Calculated properties

- electron-impact fragmentation of BCl2(OH2) gas into the cation BCl(OH2)⁺ and the atomic anion Cl⁻: CCSD(T)//ωB97X-D3(BJ) (remark: not checked against measurements) 0 K thermochemical limit for the reaction 7.48 eV
- gas-phase CH2F⁺ production via e⁻ + CH2FCHF → CH2F⁺ + CHF + 2e⁻, parent molecule: 1,2-difluoroethyl radical: B2GP-PLYP-D3(BJ)//ωB97X-D3(BJ) (remark: not checked against measurements) 0 K thermochemical limit for the reaction 12.83 eV
- reaction PH(NH2)(g) + e⁻ → PH(g) + NH2⁻(g): CCSD(T)//ωB97X-D3(BJ) (remark: not checked against measurements; a structure keeps a stray imaginary mode) 0 K thermochemical limit for the reaction 2.50 eV
- gas-phase dissociative electron attachment e⁻ + MgEt(NH2) → Mg(NH2) + C2H5⁻: ωB97M-V//ωB97X-D3(BJ) (remark: not checked against measurements) 0 K thermochemical limit for the reaction 2.76 eV
- the gas-phase ion-pair formation e⁻ + Ni(MeCp)F → Ni(MeCp)⁺ + F⁻ + e⁻: r²SCAN-D4//ωB97X-D3(BJ) (remark: not checked against measurements; a ground state's spin is unsure) 0 K thermochemical limit for the reaction 8.68 eV
- gas-phase dissociative ionization e⁻ + InMe(OSiMe3) → InMe + OSiMe3⁺ (rearranged) + 2 e⁻: PBE0-D3(BJ)//ωB97X-D3(BJ) (remark: not checked against measurements) 0 K thermochemical limit for the reaction 8.64 eV
- reaction Si(SiCl3)Cl2(g) + e⁻ → SiCl2(g) + SiCl3⁻(g): B2GP-PLYP-D3(BJ)//ωB97X-D3(BJ) (remark: not checked against measurements) 0 K thermochemical limit for the reaction -1.24 eV
- gas-phase dissociative ionization e⁻ + Cu(acac)2 → Cu(acac) + acac⁺ (rearranged) + 2 e⁻, acac: acetylacetonato: B2GP-PLYP-D3(BJ)//ωB97X-D3(BJ) (remark: not checked against measurements) 0 K thermochemical limit for the reaction 10.94 eV
- gas-phase dissociative electron attachment e⁻ + AsH2Et → AsHEt⁻ + H: PBE0-D3(BJ)//ωB97X-D3(BJ) (remark: not checked against measurements) 0 K thermochemical limit for the reaction 2.08 eV
- reaction ZrCl(OH)(g) + e⁻ → ZrCl(g) + OH⁻(g): PBE0-D3(BJ)//ωB97X-D3(BJ) (remark: not checked against measurements; a ground state's spin is unsure) 0 K thermochemical limit for the reaction 3.93 eV
- WOCl3(OH2) + Cl⁻ channel of DEA to gaseous WOCl4(OH2): B2GP-PLYP-D3(BJ)//ωB97X-D3(BJ) (remark: not checked against measurements) 0 K thermochemical limit for the reaction -0.77 eV
- electron-impact fragmentation of RuI3 gas into the cation RuI2⁺ and the atomic anion I⁻: ωB97M-V//ωB97X-D3(BJ) (remark: not checked against measurements; a ground state's spin is unsure) 0 K thermochemical limit for the reaction 7.50 eV
- gas-phase ion-pair formation e⁻ + Ga(C5Me5)Me2 → GaMe2⁺ + C5Me5⁻ + e⁻: PBE0-D3(BJ)//ωB97X-D3(BJ) (remark: not checked against measurements) 0 K thermochemical limit for the reaction 7.31 eV
- the gas-phase ion-pair formation e⁻ + SnH2(NMe3) → SnH2⁻ + NMe3⁺ + e⁻: CCSD(T)//ωB97X-D3(BJ) (remark: not checked against measurements) 0 K thermochemical limit for the reaction 7.74 eV
- In(NH2) + Cl⁻ channel of DEA to gaseous InCl(NH2): ωB97M-V//ωB97X-D3(BJ) (remark: not checked against measurements) 0 K thermochemical limit for the reaction -1.31 eV
- gas-phase dissociative electron attachment e⁻ + TaCl3(OtBu) → TaCl3⁻ + OtBu: ωB97M-V//ωB97X-D3(BJ) (remark: not checked against measurements; a ground state's spin is unsure) 0 K thermochemical limit for the reaction 3.35 eV